Simulation summary

Q: What does r2SCAN give for Tm2PdGe3 [P6/mmm]?
A: The mass density is 9.23 g cm⁻³, the energy above the convex hull of competing phases is 28 meV atom⁻¹ and the Fermi-level density of states is 0.35 per eV per atom.

Task: estimate the r2SCAN+rVV10 result for Hg4AsI5 [Cmce].
Answer: mass density 6.94 g cm⁻³, energy above the convex hull of competing phases -12 meV atom⁻¹ and cohesive energy 1.62 eV per atom